{"formula": "tantalum(III) nitride (TaN)", "sg": "P-62m, #189", "case": "vacancy-assisted W migration, on Ta's site, paired with a vacancy of Ta", "xc": "DFT-r2SCAN", "remark": "not checked against measurements; a lower path may be missing; activation energies built on it missed their lab check", "migration barrier within the (001) plane [eV]": 4.41, "upper-bound activation energy for migration in three dimensions [eV]": 5.79, "maximum saddle-point energy of the dopant-moving jumps, with the lowest dopant–vacancy pair as zero [eV]": 4.37}